{"compound": "a shorted capacitor of polar (Pca21) Hf0.5Zr0.5O2 (001) between C-ended TaC(111) electrodes", "system": "8 cation planes thick, ordered alloy, rock-salt TaC strained to fit the film, single domain, polarization counted from cubic fluorite", "method": "RPBE on r2SCAN+rVV10 geometries", "remark": "the same calculation in HSE06 missed its lab check; an electrode reconstructed; an interface reacted", "conduction-band offset from the electrode Fermi level (P toward the interface) [eV]": 2.41, "p-type Schottky barrier with polarisation pointing towards the interface [eV]": 1.80}
{"compound": "HfO2 (hafnium oxide)", "space_group": "Pca21", "system": "W at the Hf position (W_Hf), spin state with total moment 0 μB for defect charge +2 and 1 μB for defect charge +1", "method": "DD-r2SCAN", "remark": "such values missed their lab check", "vertical emission energy for recombination of a conduction band electron with the defect in charge state +2 [eV]": 2.55, "vertical absorption energy for exciting an electron from the defect at charge +1 to the conduction band [eV]": 4.58, "vertical PL energy, valence band hole captured by the defect at q = +1 [eV]": 2.29, "Franck-Condon photoionization energy for hole release from charge +2 [eV]": 4.32}
{"compound": "interfacial Si at coincident Cu(111)/w-AlN(0001) (Al-terminated)", "system": "areal solute density 1/0.72 nm⁻², commensurate 13:9 surface cells, θ = 13.9°, ε(AlN) = -2.2%, -2.2%", "method": "RPBE", "remark": "the same calculation in r2SCAN missed its lab check; an idealized interface, with no sites tried inside the AlN; the conductor would break within itself first", "Δ(2γ_int) per solute atom in the Rice-Wang model, solute on the Cu fracture surface (negative = embrittling) [eV]": -0.04}
{"compound": "α-alumina", "system": "N–F defect pair (N_O–F_O), defect charge +1, electron spin 1/2, point symmetry ~C1", "method": "PBEsol on HSE06 geometries", "total spin-up minus spin-down population of the Al atoms [electrons]": 0.04, "total spin-up minus spin-down population of the F atoms [electrons]": 0.00, "total spin-up minus spin-down population of the N atoms [electrons]": 0.74, "total spin-up minus spin-down population of the O atoms [electrons]": 0.23}
{"compound": "a-GaZnO (Ga:Zn = 2:1)", "system": "O atom (bonded to 2 Ga and 1 Zn at 1.82 to 2.00 Å), quenched, defect-free, sample ID 3", "method": "r2SCAN meta-GGA", "remark": "such values missed their lab check; a learned potential made the glass", "C_Q (e²qQ/h) of ¹⁷O [MHz]": 5.92, "asymmetry parameter η of the electric field gradient tensor": 0.40}
{"compound": "reactant complex of the gas-phase addition Mo((CH3)3CN)2(N(CH3)2)2 + CH3OH → Mo((CH3)3CNH)((CH3)3CN)(N(CH3)2)2(CH3O)", "system": "calculated as a singlet", "method": "r2SCAN-D4//ωB97X-D3(BJ)", "remark": "not checked against measurements", "298 K enthalpy referenced to the isolated reactants [kJ mol⁻¹]": -29.1}
{"compound": "Ni2Si in the amorphous state", "system": "melt-quenched, ferromagnetic initial moments, static lattice, two-current model", "method": "r2SCAN + Kubo-Greenwood on PBEsol geometries", "remark": "the same calculation in PBEsol missed its lab check on glasses; this functional tends to overestimate metals' moments; a learned potential made the glass", "residual resistivity ρ_0 [μΩ cm]": 125}
{"compound": "the reaction MoH2Cp2* → MoH2(Cp)* + (Cp)* on Mo(321) precovered with 10.8 H per nm²", "system": "1.67 nm² cell", "method": "rev-vdW-DF2", "remark": "this method missed its lab check on clean surfaces' barriers; an adsorbate's ring lies on the surface, and has nearly left its metal", "reaction barrier measured from the adsorbed reactant [eV]": 0.02}
{"compound": "NiSi", "space_group": "Pnma", "system": "randomly placed Ag atoms on Ni sites, 12.0 per 100 lattice sites, or 24% of the Ni sites, atoms at rest, averaged over directions", "method": "LDA + Kubo-Greenwood on PBEsol geometries", "remark": "the extrapolation to zero broadening is over 20% unsure", "residual resistivity ρ_0 [μΩ cm]": 20.2, "ρ_res/c (c = defect concentration) [μΩ cm per % of sites]": 1.7}
{"compound": "β-Si3N4(0001) with 6.0 NH2 and 6.0 NH per nm²", "system": "etch step (*N)2(*NH)Si(SH) + HF(g) + H2O(g) → (*N)2SiF(SH) + *NH2 + H2O(g) (HF breaking the Si-N back bond (to *NH), with H2O as the proton's relay), 1.50 nm² cell", "method": "r2SCAN+rVV10", "remark": "not checked against measurements; other bonds change too", "reaction energy from separated reactants to separated products at the most favorable site found [eV]": 1.20}
{"compound": "luzonite Ga0.75Al0.25As", "space_group": "P-43m", "system": "Rh at the Ga position (Rh_Ga), chemically ordered alloy, elemental reservoirs (Δμ_i = 0 for all species)", "method": "rev-vdW-DF2 with HSE06 band edges", "remark": "not checked against measurements", "formation energy with the Fermi level at midgap [eV]": 1.95, "favored charge state for the Fermi level at the gap center [e]": 0.00}
{"compound": "HfO2(100) thin-film capacitor (tetragonal P42/nmc phase, Ru(0001) electrodes, short-circuited)", "system": "8 cation planes thick, clamped to the polar phase's lattice, pseudocubic indices, fourfold axis in the plane along the polar phase's long axis, hcp Ru strained to fit the film, abrupt single-domain model", "method": "r2SCAN+rVV10", "remark": "not checked against measurements; the electrode is strained by up to 6.4%; the film's middle turned polar", "total energy referenced to the corresponding polar-phase capacitor [meV per formula unit]": 71}
{"compound": "diffusion of Cu along the coincidence interface between Ir(111) and Ti-terminated TiN(111)", "system": "surface cell ratio 16:13, misorientation 13.9°, ε1 = 0.8% and ε2 = 0.8% in TiN", "method": "r2SCAN meta-GGA", "remark": "this method missed its lab check; an idealized interface; metastable, as the host can rebuild around the defect", "migration energy of the substitutional copper–iridium vacancy complex along [-101] [eV]": 2.52, "migration energy of the substitutional copper–iridium vacancy complex along [1-21] [eV]": 2.52}
{"compound": "MgF2(110)", "system": "reaction MgI* + F* + SiI4(g) → MgI2* + SiFI3(g) at a top Mg atom (originally bonded to 5 F), 1.58 nm² cell", "method": "RPBE//r2SCAN+rVV10", "remark": "not checked against measurements; a state may be metastable", "reaction energy of ligand uptake [eV]": 1.18}
{"compound": "GaN (gallium nitride)", "space_group": "P63mc", "system": "B substituting for Ga at a c-type threading screw dislocation (TSD), b = [0001], line direction [0001], lowest-energy core found, one defect every 10.4 Å along the line", "method": "HSE06 on r2SCAN geometries", "remark": "the same calculation in r2SCAN missed its lab check in Si; the core shifts or is rebuilt, so it depends on the defects' spacing", "E_b to the dislocation (E_b > 0 attractive), E_F − E_VBM = 1.36 eV [eV]": 3.07, "E_b to the dislocation (E_b > 0 attractive), E_F − E_VBM = 3.07 eV [eV]": 2.69}
{"compound": "a-GaZnO (Ga:Zn = 1:2)", "system": "O atom (bonded to 2 Ga and 1 Zn; 3.31 Å from the defect) at interstitial H (charge +1; as a hydroxyl; nearest metals Ga at 2.5 Å, Zn at 2.6 Å, Zn at 2.7 Å, Ga at 2.8 Å and Zn at 3.0 Å)", "method": "LAK on r2SCAN geometries", "remark": "such values missed their lab check; a learned potential made the glass; includes a lasting rearrangement of the glass; the sign means little, as η is near 1", "C_Q (e²qQ/h) of ¹⁷O [MHz]": -4.86}
{"compound": "bixbyite indium oxide", "space_group": "Ia-3", "system": "H–C defect pair (H_i–C_O), charge 0, spin 1/2, about C1 symmetry, nucleus: In with 5 O at 2.14 to 2.22 Å and 1 C at 2.40 Å, 2.4 Å from the atom with the most spin", "method": "DD-PBE0 on HSE06 geometries", "remark": "this charge is never the stable one; the isotropic part lacks core polarization", "¹¹⁵In isotropic hyperfine constant [MHz]": -31.5, "anisotropic ¹¹⁵In hyperfine interaction constant b (A∥ = a + 2b) [MHz]": 8.86}
{"compound": "Ni3Sn4 intermetallic", "space_group": "C2/m", "method": "r2SCAN meta-GGA", "remark": "not checked against measurements", "ħ²ω_p,xx² (along a) [eV²]": 17.4, "squared Drude plasma energy, yy, along b [eV²]": 33.5, "(ħω_p,zz)² [eV²]": 21.0}
{"compound": "2H-MoS2", "space_group": "P63/mmc", "system": "N on S's site next to a vacancy of S, 2H polytype, at the measured lattice, charge -1, C3v symmetry, local vibrational mode: the 2nd highest of 2", "method": "HSE06 hybrid DFT", "remark": "may lie within the host's longitudinal optical band", "harmonic vibrational frequency [cm^-1]": 498}
{"compound": "the reaction SiBr3I* → SiBr3* + I* on Si-terminated Mo5Si3(110)", "method": "rev-vdW-DF2", "remark": "DFT didn't follow the whole path", "Si–I distance in the transition state, breaking bond [angstrom]": 2.86, "modulus of the imaginary harmonic frequency of the transition structure on a rigid slab [cm^-1]": 29, "net adsorbate charge at the transition state from Bader analysis [e]": -0.29, "ZPE(TS) − ZPE(reactant state) [eV]": -0.01}
{"compound": "Hf", "space_group": "P63/mmc", "system": "V migration by the vacancy mechanism, on Hf's site, paired with a vacancy of Hf", "method": "PBEsol on r2SCAN geometries", "remark": "not checked against measurements", "barrier to migration parallel to the (001) plane [eV]": 0.78, "upper limit on the migration energy for diffusion in all three dimensions [eV]": 0.83, "energy of the highest solute–vacancy exchange transition state above the lowest-energy solute–vacancy pair [eV]": 0.78, "solute–vacancy binding energy (positive = attractive) [eV]": 0.06}
{"compound": "InGaZnO4 (amorphous, quench rate = 3 K/ps)", "system": "Ga atom (bonded to 4 O; 3.40 Å from the defect) at an O vacancy holding one H (charge -1; as H on metal; the missing O was bonded to 1 In, 1 Ga and 2 Zn; nearest metals Zn at 1.3 Å, Ga at 1.9 Å, Zn at 1.9 Å, In at 2.6 Å and Ga at 3.2 Å)", "method": "r2SCAN meta-GGA", "remark": "not checked against measurements; a learned potential made the glass; it may ionize in a larger cell; metals trap two of the electrons, and in HSE06 such forms are almost never as stable as charge +1; without the cell's charged background, about 0.2 eV higher per unit of positive charge; with the core hole its sign may differ", "initial-state chemical shift of the Ga 1s binding energy from its mean in the defect-free film [eV]": -0.20, "initial-state Ga 1s core-level binding energy shift relative to the same atom in the defect-free structure [eV]": -0.01}
{"compound": "α-cristobalite SiO2(101) surface with 4.9 NH2 groups per nm²", "system": "etch step (*O)SiF3 + HCl(g) → *OH + SiClF3(g) (HCl breaking the last Si-O back bond; once the site has reacted with 2 HF), supercell cross-section 1.63 nm²", "method": "HSE06-D3(BJ)//r2SCAN+rVV10", "remark": "the surface is metastable, as it has a lower form", "slab LUMO energy vs. vacuum after reaction, with any gas-phase product removed [eV]": -0.73}
{"compound": "HF-assisted Si(OH)3-NH2 + H2O reaction (aqueous Si–N cleavage, silicon nitride cluster model)", "system": "explicit solvation by 3 further H2O, 1 mol dm⁻³ etchant, associative mechanism as an alternative to the lowest route found", "method": "DLPNO-CCSD(T)/CBS//B3LYP-D4 plus ωB97M-V/SMD solvation", "remark": "this method missed its lab check; ωB97M-V's Si-N barriers are far below those from measured etch rates", "effective activation Gibbs energy at 25 °C (maximum rise above the lowest preceding minimum, reactants included) [kJ mol⁻¹]": 21.1}